Q: What does DFT (r2SCAN) give for the (20-23)[1-210] symmetric tilt grain boundary in AlB2-type TiB2?
A: The shortest B-B distance is 1.71 Å, the shortest B-Ti distance is 2.21 Å and the shortest Ti-Ti distance is 2.43 Å.

Task: estimate the rev-vdW-DF2 result for rhombohedral B13C2.
Answer: shortest B-B distance 1.757 Å, shortest B-C distance 1.442 Å and shortest C-C distance 2.885 Å